{"compound": "PtNi3", "space_group": "I4/mmm", "system": "(100) surface, 9.0 Å film", "method": "HSE06", "calculated electronic band gap [eV]": 0.00}
{"compound": "MnW4", "space_group": "I4/m, No. 87", "system": "(1 0 0) surface, 6.9 Å film", "method": "PBEsol", "calculated electronic band gap [eV]": 0.00}
{"compound": "Co2Hf2Ir", "system": "(100) surface slab, about 10 Å thick (on the ordered crystal's own axes), with Ni for the outermost Co", "method": "HSE06", "calculated electronic band gap [eV]": 0.00}
{"compound": "BeCd3S4", "space_group": "I-42m, No. 121", "system": "(1 0 0) surface, 5.6 Å film", "method": "HSEsol", "calculated electronic band gap [eV]": 1.33}
{"compound": "Ca4AlSn3", "space_group": "I4/mcm", "method": "LDA", "calculated electronic band gap [eV]": 0.00}
{"compound": "KLiTe2Zn", "space_group": "C2/m, No. 12", "method": "r2SCAN", "calculated electronic band gap [eV]": 1.98}
{"compound": "GaI4Y", "space_group": "C2/m, No. 12", "system": "atomically thin sheet, 1 layer", "method": "rVV10", "calculated electronic band gap [eV]": 1.49}
{"compound": "SrMg4Ga2", "space_group": "Cmmm", "system": "(100) surface, 6.8 Å film", "method": "HSE06", "calculated electronic band gap [eV]": 0.00}
{"compound": "CaCd2Cu9", "space_group": "P4/mbm, No. 127", "method": "BEEF-vdW", "calculated electronic band gap [eV]": 0.00}
{"compound": "Ba2Sr8Mg", "space_group": "C2/m", "system": "(110) surface, 18.2 Å film", "method": "HSEsol", "calculated electronic band gap [eV]": 0.00}
{"compound": "CsVS3", "system": "(100) film, about 10 Å thick (on the ordered crystal's own axes), with O for the outermost S", "method": "PBEsol+DMFT", "calculated electronic band gap [eV]": 0.00}
{"compound": "BrRhTe", "space_group": "P3m1, No. 156", "system": "atomically thin sheet, 1 layer", "method": "LDA", "calculated electronic band gap [eV]": 1.40}
{"compound": "P2Ru2Tb", "space_group": "I4/mmm, No. 139", "method": "HISS", "calculated electronic band gap [eV]": 0.00}
{"compound": "ordered Mg0.25Hg0.25Zn0.5Te0.5Se0.5", "space_group": "C2, No. 5", "method": "PBE0", "calculated electronic band gap [eV]": 2.35}
{"compound": "Al2As4SiZn", "space_group": "I-42m, No. 121", "method": "HSE06", "calculated electronic band gap [eV]": 1.96}
{"compound": "BeSe2Zn", "space_group": "Pmn21, No. 31", "system": "(1 1 0) surface, 10.2 Å film", "method": "HSEsol", "calculated electronic band gap [eV]": 2.43}